First-principles data

RPBE predicts that the V$_{\mathrm{Cu}}$-W$_{\mathrm{Cu}}$ associate in Cu (Fm$\bar{3}$m) (in the lowest form on its migration path) (remark: a rival form or path lies close; the same calculation in PBEsol missed its lab check) has a relaxation volume of 1.0 Å³.
HSE06 on r²SCAN+rVV10 geometries gives Y substituting for Hf paired with an O vacancy at the 180° domain wall on (100) in polar orthorhombic (Pca2₁) HfO$_2$ (with the tetragonal pattern reversed and the polar layers in register, charge +1, defect at (0, 0, 0) and (-0.25, -0.25, 0.25) of the non-polar parent's cell, 3-fold O site, one defect per 51 Å² of wall, wall moving with oxygen crossing the cation plane) (remark: not checked against measurements; the wall slides freely from some places; uncorrected for its images' field, which can attract the wall) an overall DW propagation barrier across the defect site (easier direction) of 1.367 eV and a highest overall energy barrier for domain-wall motion past the defect in the harder direction of 1.420 eV.
B3LYP-D4/C-PCM gives the first transition state in the aqueous cleavage of the Ge-O bond of GeH2(SiH3)-OH (a cluster model of SiGe) by HCl (3 further explicit waters, etchant at 1 mol/L, its parts already together, associative path; at this point: Ge-Cl forms and 2 H transfers) a Ge(central)–O(leaving) bond length of 1.893 Å, an imaginary-mode frequency ν$_i$ (magnitude) of 431 cm-1, a length of the forming Ge–Cl bond of 3.085 Å and an angle between the forming bond and the leaving-group bond of 170 degrees.
r²SCAN+rVV10//rev-vdW-DF2 predicts that SnCl$_2$ as a crystalline solid (chain structure, space group Pnma, 4 formula units per primitive cell) (remark: the same calculation in rev-vdW-DF2 missed its lab check on differences between like compounds; melting and decomposition are ignored; the crystal's vibrations may need more k-points) has a common logarithm of the equilibrium vapor pressure in Pa at 25 °C of -9.1, a common logarithm of the equilibrium vapor pressure in Pa at 250 °C of 0.8, a common logarithm of the equilibrium vapor pressure in Pa at 300 °C of 2.0, a common logarithm of the equilibrium vapor pressure in Pa at 350 °C of 3.0 and a sublimation temperature at 1 Torr vapor pressure of 579 K.
LAK on r²SCAN geometries gives an In atom (bonded to 6 O; 3.53 Å from the defect) at interstitial H (charge -1; as a hydroxyl; nearest metals Ga at 2.4 Å, Zn at 2.5 Å, Ga at 2.8 Å, Ga at 2.9 Å and In at 3.0 Å) in amorphous phase of In-Ga-Zn-O with 4:2:3 cation stoichiometry (remark: such values missed their lab check, which had only other elements; a learned potential made the glass; it may ionize in a larger cell; metals trap two of the electrons, and in HSE06 such forms are almost never as stable as charge +1; includes a lasting rearrangement of the glass) a ¹¹⁵In quadrupolar coupling constant C_Q of -315 MHz.
ωB97M-V//r²SCAN+rVV10 predicts that the reaction Hf(dmae)* + Cl* + Hdmae(g) → Hf(dmae)2* + HCl(g) (dmae = 2-dimethylaminoethoxide) at a top Hf atom (originally bonded to 4 O and 3 Cl) on chlorinated monoclinic HfO2(-111), with 9.2 Cl per nm² (1.31 nm² cell) (remark: not checked against measurements; includes the strain of a crowded layer; may include a rearrangement of the surface) has a ΔE$_{uptake}$ of the ligand of -0.39 eV.
r²SCAN+rVV10 gives the (111) surface of cubic bixbyite Y$_2$O$_3$, initially clean, after substitution of 2 Cl for each of 4.6 O atoms per nm² (1.94 nm² cell) (remark: a rebuilt layer, which a real surface needn't reach) a vacuum-level shift ΔE$_{vac}$ from the unmodified surface, with the slab-interior potential as reference of 1.29 eV.
scalar-relativistic r²SCAN gives an isolated neutral Kr–Au atom pair (lowest electronic state found, spin-unrestricted) a net unpaired electron count at an internuclear distance of 0.35 Å of 5, a net unpaired electron count at an internuclear distance of 0.4 Å of 3, a net unpaired electron count at an internuclear distance of 0.45 Å of 1, a net unpaired electron count at an internuclear distance of 0.5 Å of 1, a net unpaired electron count at an internuclear distance of 0.6 Å of 1 and a net unpaired electron count at an internuclear distance of 0.7 Å of 1.